First-principles data

Crystal	Case	Theory	Remark	Result
substrate-free ultrathin HfO2 film (polar orthorhombic Pmn21 parent phase, (110) orientation, 5 cation layers)	indices based on a 3.4 × 5.1 × 3.8 Å unit cell, bare surfaces	r²SCAN+rVV10	not checked against measurements	mean cation Bader charge in cation layer 1 (counted from the surface, mean of both faces) 2.64 e; mean cation Bader charge in cation layer 2 (counted from the surface, mean of both faces) 2.66 e; mean cation Bader charge in cation layer 3 (counted from the surface, mean of both faces) 2.66 e
vacuum-separated ZrO2 (110) slab containing 8 cation layers and constructed from the monoclinic structure (space group P21/c)	1 × (O → 2 Cl) per face per cell, cell area 39 Å²	r²SCAN+rVV10	not checked against measurements	mean cation Bader charge in cation layer 1 (counted from the surface, mean of both faces) 2.60 e; mean cation Bader charge in cation layer 2 (counted from the surface, mean of both faces) 2.66 e; mean cation Bader charge in cation layer 3 (counted from the surface, mean of both faces) 2.67 e; mean cation Bader charge in cation layer 4 (counted from the surface, mean of both faces) 2.67 e